VASP (PBEsol) predicts that diamond (C), doped with 10^19 cm⁻³ B, grown at 1100 °C has a common logarithm of the number of holes per cubic centimeter of 17.73 and a dopant supersaturation of -0.200 eV. Our DFT code (r2SCAN) gives SnS, doped with 10^20.03 cm⁻³ Tl, grown at 700 °C with anion share 1 a common logarithm of the number of holes per cubic centimeter of 20.45 and a log10 of the compensating charge concentration in cm⁻³ of 16.52. VASP (PBEsol with hybrid band edges) predicts that 4H-SiC:Al ([Al] = 10^18.7 cm⁻³, growth temperature 1600 °C, anion share 1) has a common logarithm of the number of holes per cubic centimeter of 16.39, a log10 of the compensating charge concentration in cm⁻³ of 14.7 and a dopant supersaturation of -0.497 eV. VASP (PBEsol with hybrid band edges) predicts that carbon-doped GaAs grown at 1000 °C and anion share 0.25 with a dopant concentration of 10^18 cm⁻³ has a common logarithm of the number of holes per cubic centimeter of 17.96, an acceptor ionisation energy of 0.0205 eV, a log₁₀(solubility/cm⁻³) of 15.70 and a dopant supersaturation of 0.716 eV. Our DFT code (r2SCAN) gives aluminum-doped 4H-SiC with a doping concentration of 10^18.8 cm⁻³, grown at 1700 °C, an anion share of 1 and a hydrogen pressure of 10^−1 bar (remark: hydrogen from H2 or its compound with the anion, whichever gives it the lower chemical potential) a common logarithm of the number of holes per cubic centimeter of 18.08, an acceptor ionisation energy of 0.160 eV, a log10 of the compensating charge concentration in cm⁻³ of 12.51 and a dopant supersaturation of -1.04 eV. VASP (PBEsol with hybrid band edges) predicts that zinc-doped GaAs with a dopant concentration of 10^17.85 cm⁻³, annealed at 400 °C after growth at 600 °C, an anion share of 0.38 and a hydrogen partial pressure of 10^−1 bar has a common logarithm of the number of holes per cubic centimeter of 17.78 and a dopant supersaturation of -0.488 eV. VASP (PBEsol) predicts that ZnTe with 10^16.9 phosphorus dopant atoms per cubic centimetre, synthesized at 400 °C with the anion share set to 0.3 has a common logarithm of the number of holes per cubic centimeter of 16.87, an acceptor ionisation energy of 0.0447 eV and a dopant supersaturation of -0.599 eV. VASP (PBEsol with hybrid band edges) gives WSe₂ with 10^16 niobium dopant atoms per cubic centimetre, synthesized at 1025 °C with the anion share set to 1 a common logarithm of the number of holes per cubic centimeter of 15.92, an acceptor ionisation energy of 0.139 eV, a log₁₀(solubility/cm⁻³) of 20.42 and a dopant supersaturation of -1.64 eV. VASP (PBEsol with hybrid band edges) predicts that GaSb, doped with 10^19.35 cm⁻³ Zn, grown at 425 °C with anion share 0.5 and 10^−1 bar of hydrogen, annealed at 425 °C has a common logarithm of the number of holes per cubic centimeter of 19.35, an acceptor ionisation energy of 0.0107 eV, a log10 of the compensating charge concentration in cm⁻³ of 14.2 and a dopant supersaturation of -0.237 eV. VASP (PBEsol with hybrid band edges) gives WS2, doped with 10^20.7 cm⁻³ Nb, grown at 1100 °C with anion share 0.8 and 10^0 bar of hydrogen (remark: hydrogen from H2 or its compound with the anion, whichever gives it the lower chemical potential) a common logarithm of the number of holes per cubic centimeter of 20.70, an acceptor ionisation energy of 0.186 eV, a log₁₀(solubility/cm⁻³) of 20.50 and a dopant supersaturation of 0.140 eV. Our DFT code (r2SCAN) predicts that GaSe grown at 900 °C and anion share 1 with Cd and O doping concentrations of 10^18.3 and 10^16 cm⁻³ has a common logarithm of the number of holes per cubic centimeter of 17.70, an acceptor ionisation energy of 0.124 eV, a log₁₀(solubility/cm⁻³) of 18.03 and a dopant supersaturation of 0.105 eV. Our DFT code (r2SCAN) predicts that GaP with 28% GaAs, doped with 10^17.18 cm⁻³ Be, grown at 900 °C with anion share 0 has a common logarithm of the number of holes per cubic centimeter of 17.15, an acceptor ionisation energy of 0.0339 eV and a dopant supersaturation of -0.919 eV. Our DFT code (r2SCAN) gives Ge grown at 700 °C and doped with Ga to 10^19.45 cm⁻³ a common logarithm of the number of holes per cubic centimeter of 19.45, a log₁₀(solubility/cm⁻³) of 20.82 and a dopant supersaturation of -0.755 eV. VASP (PBEsol) predicts that 600 °C-annealed CdTe with a ZnTe content of 10% and lithium doping of 10^18.9 cm⁻³ (growth conditions: 1000 °C, anion share 0.5, 10^0 bar hydrogen) has a common logarithm of the number of holes per cubic centimeter of 18.75, an acceptor ionisation energy of 0.0493 eV, a log10 of the compensating charge concentration in cm⁻³ of 17.96, a log₁₀(solubility/cm⁻³) of 21.39 and a dopant supersaturation of -0.556 eV. VASP (PBEsol with hybrid band edges) predicts that AlSb–GaSb alloy (35% GaSb) doped with Zn to 10^19.3 cm⁻³ and grown at 550 °C at anion share 0.3 has a common logarithm of the number of holes per cubic centimeter of 19.30, an acceptor ionisation energy of 0.0255 eV, a log10 of the compensating charge concentration in cm⁻³ of 15.59 and a dopant supersaturation of -0.0530 eV. Our DFT code (r2SCAN) gives InSe with 10^15.2 cadmium dopant atoms per cubic centimetre, synthesized at 650 °C with the anion share set to 1 a common logarithm of the number of holes per cubic centimeter of 15.01, an acceptor ionisation energy of 0.0587 eV, a log10 of the compensating charge concentration in cm⁻³ of 14.76 and a dopant supersaturation of -0.452 eV. VASP (PBEsol) predicts that Si grown at 1200 °C and doped with B to 10^19 cm⁻³ has a common logarithm of the number of holes per cubic centimeter of 19.00, an acceptor ionisation energy of 0.0263 eV, a log₁₀(solubility/cm⁻³) of 20.22 and a dopant supersaturation of -0.405 eV. VASP (PBEsol) predicts that GaAs, doped with 10^17 cm⁻³ Mg, grown at 400 °C with anion share 0 has a common logarithm of the number of holes per cubic centimeter of 17.01, a log₁₀(solubility/cm⁻³) of 17.54 and a dopant supersaturation of -0.0780 eV. Our DFT code (r2SCAN) predicts that 400 °C-annealed GaAs with an AlAs content of 35% and zinc doping of 10^18.4 cm⁻³ (growth conditions: 675 °C, anion share 0.6, 10^−1 bar hydrogen) has a common logarithm of the number of holes per cubic centimeter of 18.20, an acceptor ionisation energy of 0.0438 eV and a dopant supersaturation of -0.732 eV. VASP (PBEsol with hybrid band edges) predicts that SnSe with 10^18.83 sodium dopant atoms per cubic centimetre, synthesized at 495 °C with the anion share set to 1 has a common logarithm of the number of holes per cubic centimeter of 19.13, a log10 of the compensating charge concentration in cm⁻³ of 14.04, a log₁₀(solubility/cm⁻³) of 20.04 and a dopant supersaturation of -0.346 eV. HSE06 defect energies in mass action predicts that MoS2, doped with 10^19.5 cm⁻³ Nb, grown at 700 °C with anion share 0.7 has a common logarithm of the number of holes per cubic centimeter of 18.40 and a dopant supersaturation of -0.419 eV. VASP (PBEsol with hybrid band edges) predicts that ZnTe with 10^17.1 arsenic dopant atoms per cubic centimetre, synthesized at 700 °C with the anion share set to 0.5 has a common logarithm of the number of holes per cubic centimeter of 17.05, a log10 of the compensating charge concentration in cm⁻³ of 12.54 and a dopant supersaturation of -0.520 eV. VASP (PBEsol with hybrid band edges) gives CuI–CuBr alloy (25% CuBr) doped with Li to 10^18.3 cm⁻³ and grown at 265 °C at anion share 1 a common logarithm of the number of holes per cubic centimeter of 18.86 and a log10 of the compensating charge concentration in cm⁻³ of 17.55. VASP (PBEsol) gives beryllium-doped GaAs with a dopant concentration of 10^20 cm⁻³, annealed at 400 °C after growth at 900 °C, an anion share of 0.6 and a hydrogen partial pressure of 10^−1 bar a common logarithm of the number of holes per cubic centimeter of 20.00, an acceptor ionisation energy of 0.0202 eV and a dopant supersaturation of -0.536 eV.